Within BLYP, an arsenic-for-tellurium substitution (AsTe) (next to 6 Li and 3 Na) in NaLiTe [P-62m, no. 189] (1 in 9) (remark: doubtful) is found to have a cell spin magnetic moment of 0.257 μ_B and a highest spin magnetic moment among all atomic sites of 0.116 μ_B.